First-principles data

Crystal	Space group	System	Functional	Remark	Result
MgAg2	C2/m	neutral Ag vacancy (site 3 of 3), 36-atom cell	PBE	-	density of states within about 0.4 eV of the Fermi level 0.321 states/eV per atom
tetragonal KLaIrO₄	I4mm, #107	N atom occupying an O lattice site (N(O)) (next to 1 Ir), 25% N	MS2	doubtful	density of states within about 0.4 eV of the Fermi level 0.767 states/eV per atom
trigonal Cu₂SSe	P3m1, #156	-	LDA	-	density of states within about 0.4 eV of the Fermi level 0.348 states/eV per atom
rhombohedral Sb₃Se₈	R3̄, #148	-	PBE	doubtful: it relaxed to a cell whose proportions differ from the given one's by over 8%	density of states within about 0.4 eV of the Fermi level 0.314 states/eV per atom; shear modulus (Hill average) 9.05 GPa; Young's modulus (Hill average) 24.27 GPa; elastic constant C11 52.11 GPa; elastic constant C12 29.52 GPa; elastic constant C13 20.83 GPa
orthorhombic WSiGe	Pmmn, #59	-	LDA	-	density of states within about 0.4 eV of the Fermi level 0.204 states/eV per atom
orthorhombic CoNi₄Al₃Si₂	Amm2, #38	-	SCAN	-	density of states within about 0.4 eV of the Fermi level 0.334 states/eV per atom; spin polarisation near the Fermi level -9.81 %; largest spin moment on one atom 0.850 μB
Ag4Al	R-3m	In substituting for Ag (next to 9 Ag and 3 Al), 3.57% In	LDA	-	density of states within about 0.4 eV of the Fermi level 0.295 states/eV per atom
orthorhombic Sn₄SiGe₅	Imm2, #44	-	TPSS	-	density of states within about 0.4 eV of the Fermi level 0.101 states/eV per atom
Ta3Nb2C5	C2/m	-	revTPSS	-	density of states within about 0.4 eV of the Fermi level 0.336 states/eV per atom
tetragonal Pt₅CdP	P4/mmm, #123	-	PBEsol	-	density of states within about 0.4 eV of the Fermi level 0.416 states/eV per atom
hexagonal NbWMo₂Se₈	P6̄m2, #187	Bi atom occupying a Se lattice site (Bi(Se)) (site 4 of 4), 1 in 24	r2SCAN+D3(BJ)	-	density of states within about 0.4 eV of the Fermi level 0.362 states/eV per atom
orthorhombic NiCu₂	Immm, #71	neutral Cu vacancy (V(Cu)), 27-atom cell	PBEsol	-	density of states within about 0.4 eV of the Fermi level 0.933 states/eV per atom
monoclinic Hf₂ZrMoPb₂	C2/m, #12	neutral Pb on the Hf site (Pb(Hf)), 36-atom cell	PW91	-	density of states within about 0.4 eV of the Fermi level 0.625 states/eV per atom
TiHfZrNbO8	Pmmm	-	PBEsol	doubtful	density of states within about 0.4 eV of the Fermi level 0.297 states/eV per atom; spin polarisation near the Fermi level 23.75 %
TlBi2	P6/mmm	-	SCAN	doubtful	density of states within about 0.4 eV of the Fermi level 0.413 states/eV per atom
AlIn3Ga2Te4S4	Pm	-	r2SCAN	doubtful	density of states within about 0.4 eV of the Fermi level 0.119 states/eV per atom
Pt3CuAl4	R3	Sn substituting for Al (next to 1 Cu and 6 Pt), 12.5% Sn	r2SCAN+rVV10+SOC	-	density of states within about 0.4 eV of the Fermi level 0.253 states/eV per atom
tetragonal SnGe₃	P4̄m2, #115	neutral Li in an interstitial position (Liᵢ), 32-atom cell	PBE	-	density of states within about 0.4 eV of the Fermi level 0.127 states/eV per atom
Sn5C4Ge	Cm	neutral C vacancy (site 1 of 4), 30-atom cell	r2SCAN+rVV10	-	density of states within about 0.4 eV of the Fermi level 0.179 states/eV per atom
rock-salt HfN	Fm-3m	neutral N vacancy, 32-atom cell	PBEsol	-	density of states within about 0.4 eV of the Fermi level 0.320 states/eV per atom
orthorhombic Hf₃Ta₂C₅	Immm, #71	-	WC	-	density of states within about 0.4 eV of the Fermi level 0.248 states/eV per atom
cubic MgIn₃	Pm3̄m, #221	Zn atom occupying a Mg lattice site (Zn(Mg)), 1 in 8	PBE	doubtful	density of states within about 0.4 eV of the Fermi level 0.424 states/eV per atom
hexagonal Ta₂NbN₃	P6̄, #174	neutral Ta on the Nb site (Ta(Nb)), 36-atom cell	PBE	-	density of states within about 0.4 eV of the Fermi level 0.119 states/eV per atom
orthorhombic ScNb₂VB₄	Amm2, #38	Ta atom occupying a vanadium lattice site (Ta(V)), 1 in 4	r2SCAN	-	density of states within about 0.4 eV of the Fermi level 0.406 states/eV per atom
CoNiSi4	P4/nmm	-	LDA	doubtful	density of states within about 0.4 eV of the Fermi level 0.202 states/eV per atom
Zr3Ta2C5	R-3m	-	PBE	-	density of states within about 0.4 eV of the Fermi level 0.266 states/eV per atom
tetragonal WMoCuAl₅	P4/mmm, #123	Pd atom occupying a Cu lattice site (Pd(Cu)), 1 in 4	optB88-vdW	-	density of states within about 0.4 eV of the Fermi level 0.265 states/eV per atom
monoclinic TaNbCN	Cm, #8	-	LDA	-	density of states within about 0.4 eV of the Fermi level 0.514 states/eV per atom
monoclinic W₄Mo₂Ir₃Ag₃	Pm, #6	neutral Ag on the Ir site (Ag(Ir)) (next to 2 Ag, 2 Ir, 4 Mo and 4 W), 24-atom cell	r2SCAN	-	density of states within about 0.4 eV of the Fermi level 0.615 states/eV per atom
trigonal SnGe₂	P3m1, #156	P atom occupying a Ge lattice site (P(Ge)) (next to 3 Ge and 1 Sn), 1 in 16	PBEsol	-	density of states within about 0.4 eV of the Fermi level 0.148 states/eV per atom
rhombohedral WSiC₂	R3m, #160	P atom occupying a C lattice site (P(C)) (3-fold site), 12.5% P	LDA	-	density of states within about 0.4 eV of the Fermi level 0.454 states/eV per atom
A15 Nb₃Ga	-	-	PBEsol	-	density of states within about 0.4 eV of the Fermi level 1.271 states/eV per atom